First-principles data

Formula  System  Theory  Remark  Shortest lattice parameter of the pseudocubic cell [angstrom]  Median of the three pseudocubic lattice parameters [angstrom]  Longest pseudocubic lattice parameter [angstrom]
polar orthorhombic (Pca21) Hf0.5Zr0.5O2 with Sc on 12.5% of the cation sites and compensating vacancies on 3.12% of the O sites  clamped to the polar phase's (001) plane at -2% biaxial strain, in its own lowest orientation, one quasi-random Hf14Zr14Sc4O62 cell  r²SCAN  not checked against measurements  4.953  5.130  5.268
Tb-doped monoclinic HfO$_{2}$ (P21/c) with Tb on 18.8% of cation sites and charge-compensating vacancies on 4.69% of O sites  stress-free, one quasi-random Hf26Tb6O61 cell  DFT-LDA  not checked against measurements  5.133  5.163  5.265
polar Pca2₁ phase of HfO$_{2}$ with 3.12 cat.% Sr and compensating vacancies on 1.56% of O sites  clamped to the polar phase's (001) plane at +2% biaxial strain, in its own lowest orientation, one quasi-random Hf31SrO63 cell  GGA-PBEsol  not checked against measurements  4.968  5.123  5.345
Sr/Nb-codoped ZrO$_{2}$ in the antipolar Pbca phase, 3.12 cation% Sr and 6.25 cation% Nb  stress-free, one quasi-random Zr29Nb2SrO64 cell  r²SCAN  not checked against measurements  5.051  5.108  5.274
polar Pca2₁ phase of HfO$_{2}$ with 6.25 cat.% La and compensating vacancies on 1.56% of O sites  clamped to the polar phase's (001) plane at +1% biaxial strain, in its own lowest orientation, one quasi-random Hf30La2O63 cell  GGA-PBEsol  not checked against measurements  5.023  5.094  5.312
Sn-doped orthorhombic Pbcn HfO$_{2}$ with 6.25% of cation sites doped  clamped to the polar phase's (001) plane at +2% biaxial strain, in its own lowest orientation, one quasi-random Hf30Sn2O64 cell  DFT-LDA  not checked against measurements  5.077  5.290  5.465
antipolar orthorhombic (Pbca) Hf0.5Zr0.5O2 with La on 12.5% of the cation sites and W on 6.25% of the cation sites  stress-free, one quasi-random Hf13Zr13La4W2O64 cell  r²SCAN  not checked against measurements  5.115  5.156  5.312
antipolar Pbca-Hf$_{0.5}$Zr$_{0.5}$O$_{2}$ with 3.12% of the host cations replaced by strontium and 1.56% of the oxygen sites left vacant to compensate  clamped to the polar phase's (001) plane at -2% biaxial strain, in its own lowest orientation, one quasi-random Zr16Hf15SrO63 cell  GGA-PBEsol  not checked against measurements  4.939  5.148  5.257
Pca2₁ Hf$_{0.5}$Zr$_{0.5}$O$_{2}$ with 6.25% Sn on the cation sites  clamped to the polar phase's (001) plane at 0% biaxial strain, in its own lowest orientation, one quasi-random Hf15Zr15Sn2O64 cell  r²SCAN+rVV10  not checked against measurements  5.036  5.065  5.255
polar Pca2₁ phase of Hf$_{0.5}$Zr$_{0.5}$O$_{2}$ with 3.12 cat.% Be and compensating vacancies on 1.56% of O sites  clamped to the polar phase's (111) plane at +2% biaxial strain, in its own lowest orientation, one quasi-random Zr16Hf15BeO63 cell  r²SCAN  not checked against measurements  5.098  5.121  5.301
antipolar orthorhombic (Pbca) ZrO2 with uncompensated vacancies on 1.56% of the O sites  clamped to the polar phase's (111) plane at 0% biaxial strain, in its own lowest orientation, Zr32O63 cell  r²SCAN  not checked against measurements  5.056  5.090  5.275
polar orthorhombic (Pca21) HfO2 with Nd on 6.25% of the cation sites and compensating vacancies on 1.56% of the O sites  clamped to the polar phase's (111) plane at -2% biaxial strain, in its own lowest orientation, one quasi-random Hf30Nd2O63 cell  GGA-PBEsol  not checked against measurements  5.028  5.062  5.208